Calculated properties

Q: What does r2SCAN+rVV10 give for a short-circuited Ru(0001)/HfO₂(111)/Ru(0001) capacitor with a polar Pca2_1 film (6 cation planes thick, hcp Ru strained to fit the film, abrupt single-domain model, polarization counted from cubic fluorite, with 1 O removed for each outermost cation at its top interface, polarized toward the top interface, at the interface that the polarization points toward) (remark: not checked against measurements)?
A: The distance between the film's outermost cation plane and the first electrode plane is 2.28 Å, the buckling of the first electrode layer is 0.26 Å and the net Bader charge on the half of the electrode adjacent to the interface is -6.71 e/nm².

Task: estimate the r2SCAN+rVV10 result for a short-circuited Mo(110)/Hf₀.₅Zr₀.₅O₂(001)/Mo(110) capacitor with a polar Pca2_1 film (8 cation planes thick, ordered alloy, bcc Mo strained to fit the film, abrupt single-domain model, polarization counted from cubic fluorite, with Pt in place of the metal of the electrode's first plane at its top interface, polarized away from the top interface, at the interface that the polarization points toward) (remark: not checked against measurements; an electrode reconstructed; the film reconstructed here).
Answer: distance between the film's outermost cation plane and the first electrode plane 2.60 Å, buckling of the first electrode layer 0.29 Å, net Bader charge on the half of the electrode adjacent to the interface 0.70 e/nm², average atoms-in-molecules (AIM) charge q(O) of the film's outermost oxygen -1.26 e and largest outward offset of the film's O from its terminal cation layer 1.10 Å

Task: estimate the r2SCAN+rVV10 result for a shorted capacitor of polar (Pca21) Hf0.5Zr0.5O2 (111) between Ru(0001) electrodes (6 cation planes thick, ordered alloy, hcp Ru strained to fit the film, abrupt single-domain model, polarization counted from cubic fluorite, with Ta in place of the metal of the electrode's first plane at its top interface, polarized toward the top interface, at the interface that the polarization points away from) (remark: not checked against measurements; the film became distorted at an interface).
Answer: distance between the film's outermost cation plane and the first electrode plane 2.86 Å, buckling of the first electrode layer 0.14 Å, net Bader charge on the half of the electrode adjacent to the interface 1.19 e/nm², average atoms-in-molecules (AIM) charge q(O) of the film's outermost oxygen -1.25 e and largest outward offset of the film's O from its terminal cation layer 0.94 Å

Q: What does r2SCAN+rVV10 give for a shorted capacitor of tetragonal (P42/nmc) HfO2 (100) between RuAl(110) electrodes (8 cation planes thick, clamped to the polar phase's lattice, pseudocubic indices, fourfold axis in the plane along the polar phase's long axis, CsCl-type RuAl strained to fit the film, abrupt single-domain model, at the narrower of its two interfaces) (remark: not checked against measurements; the film's middle turned polar; the film reconstructed here)?
A: The distance between the film's outermost cation plane and the first electrode plane is 2.54 Å, the buckling of the first electrode layer is 0.48 Å, the net Bader charge on the half of the electrode adjacent to the interface is 2.65 e/nm², the average atoms-in-molecules (AIM) charge q(O) of the film's outermost oxygen is -1.42 e and the largest outward offset of the film's O from its terminal cation layer is 1.25 Å.

Q: What does r2SCAN+rVV10 give for a parallel-plate capacitor of wurtzite-type Al₀.₈₆B₀.₁₄N(0001) with both Ta(111) plates grounded (8 cation planes thick, ordered alloy with zigzag chains of the rarer cation, bcc Ta strained to fit the film, single domain, at the interface that the polarization points away from) (remark: not checked against measurements; an electrode reconstructed; an interface reacted)?
A: The distance between the film's outermost cation plane and the first electrode plane is 2.27 Å, the buckling of the first electrode layer is 0.41 Å, the net Bader charge on the half of the electrode adjacent to the interface is 5.11 e/nm², the average atoms-in-molecules (AIM) charge q(N) of the film's outermost nitrogen is -2.23 e and the largest outward offset of the film's N from its terminal cation layer is 0.96 Å.

Task: estimate the r2SCAN+rVV10 result for a shorted capacitor of polar (Pca21) Hf0.5Zr0.5O2 (001) between Ti-ended TiN(111) electrodes (8 cation planes thick, ordered alloy, rock-salt TiN strained to fit the film, abrupt single-domain model, polarization counted from cubic fluorite, with Ta in place of all the outermost cations and 1/2 O added for each outermost cation at its top interface, polarized away from the top interface, at the interface that the polarization points away from) (remark: not checked against measurements; the film became distorted at an interface; the film reconstructed here).
Answer: distance between the film's outermost cation plane and the first electrode plane 2.62 Å, buckling of the first electrode layer 0.17 Å, net Bader charge on the half of the electrode adjacent to the interface 9.66 e/nm², average atoms-in-molecules (AIM) charge q(O) of the film's outermost oxygen -1.35 e and largest outward offset of the film's O from its terminal cation layer 1.47 Å

Q: What does r2SCAN+rVV10 give for a shorted capacitor of monoclinic (P21/c) HfO2 (001) between O-ended IrO2(100) electrodes (8 cation planes thick, clamped to the polar phase's lattice, twofold axis a along the polar phase's long axis, rutile IrO2 strained to fit the film, abrupt single-domain model, at the narrower of its two interfaces) (remark: not checked against measurements; the electrode is strained by up to 5.1%; an electrode reconstructed; the film reconstructed here)?
A: The distance between the film's outermost cation plane and the first electrode plane is 1.74 Å, the buckling of the first electrode layer is 0.81 Å, the net Bader charge on the half of the electrode adjacent to the interface is -1.21 e/nm², the average atoms-in-molecules (AIM) charge q(O) of the film's outermost oxygen is -1.15 e and the largest outward offset of the film's O from its terminal cation layer is 1.45 Å.

Q: What does r2SCAN+rVV10 give for a wurtzite-phase Al₀.₈₆B₀.₁₄N (0001) layer between two grounded Ru (0001) contacts (8 cation planes thick, ordered alloy with zigzag chains of the rarer cation, hcp Ru strained to fit the film, single domain, at the interface that the polarization points toward) (remark: not checked against measurements; an interface reacted)?
A: The distance between the film's outermost cation plane and the first electrode plane is 2.52 Å, the buckling of the first electrode layer is 0.06 Å, the net Bader charge on the half of the electrode adjacent to the interface is -5.48 e/nm², the average atoms-in-molecules (AIM) charge q(N) of the film's outermost nitrogen is -2.36 e and the largest outward offset of the film's N from its terminal cation layer is -0.49 Å.

Task: estimate the r2SCAN+rVV10 result for a shorted capacitor of polar (Pca21) Hf0.5Zr0.5O2 (001) on Ti-ended TiN(111) and under Pd(111) (8 cation planes thick, ordered alloy, rock-salt TiN and fcc Pd strained to fit the film, abrupt single-domain model, polarization counted from cubic fluorite, polarized away from the top interface, at the interface that the polarization points toward) (remark: not checked against measurements; the top electrode is strained by up to 5.4%; the film became distorted at an interface; the film reconstructed here).
Answer: distance between the film's outermost cation plane and the first electrode plane 2.66 Å, buckling of the first electrode layer 0.17 Å, net Bader charge on the half of the electrode adjacent to the interface 5.94 e/nm², average atoms-in-molecules (AIM) charge q(O) of the film's outermost oxygen -1.42 e and largest outward offset of the film's O from its terminal cation layer 1.57 Å

Task: estimate the r2SCAN+rVV10 result for a short-circuited capacitor of orthorhombic Pca2_1 Hf₀.₅Zr₀.₅O₂(001) with TaC(001) electrodes (8 cation planes thick, ordered alloy, rock-salt TaC strained to fit the film, abrupt single-domain model, polarization counted from cubic fluorite, at the interface that the polarization points toward) (remark: not checked against measurements; the electrode is strained by up to 5.3%).
Answer: distance between the film's outermost cation plane and the first electrode plane 2.53 Å, buckling of the first electrode layer 0.23 Å, net Bader charge on the half of the electrode adjacent to the interface -0.39 e/nm², average atoms-in-molecules (AIM) charge q(O) of the film's outermost oxygen -1.34 e and largest outward offset of the film's O from its terminal cation layer 0.54 Å

Q: What does r2SCAN+rVV10 give for a ferroelectric o-phase (Pca21) Hf₀.₅Zr₀.₅O₂ (001) layer between two grounded O-terminated RuO₂ (100) contacts (8 cation planes thick, ordered alloy, rutile RuO2 strained to fit the film, abrupt single-domain model, polarization counted from cubic fluorite, with 1/2 O removed and 1/2 F added for each outermost cation at its top interface, polarized toward the top interface, at the interface that the polarization points toward) (remark: not checked against measurements; an electrode reconstructed; the film reconstructed here)?
A: The distance between the film's outermost cation plane and the first electrode plane is 1.33 Å, the buckling of the first electrode layer is 0.42 Å, the net Bader charge on the half of the electrode adjacent to the interface is -3.89 e/nm², the average atoms-in-molecules (AIM) charge q(F) of the film's outermost fluorine is -0.74 e, the average atoms-in-molecules (AIM) charge q(O) of the film's outermost oxygen is -1.20 e and the largest outward offset of the film's F from its terminal cation layer is 1.27 Å.

Task: estimate the r2SCAN+rVV10 result for a metal-ferroelectric-metal stack of (001)-oriented P4mm PbZr₀.₅Ti₀.₅O₃ and Au(001) electrodes at zero bias (17 cation planes thick, ending in PbO, ordered alloy, fcc Au strained to fit the film, abrupt single-domain model, at the interface that the polarization points toward) (remark: not checked against measurements).
Answer: distance between the film's outermost cation plane and the first electrode plane 2.66 Å, buckling of the first electrode layer 0.14 Å, net Bader charge on the half of the electrode adjacent to the interface -1.67 e/nm², average atoms-in-molecules (AIM) charge q(O) of the film's outermost oxygen -1.22 e and largest outward offset of the film's O from its terminal cation layer -0.27 Å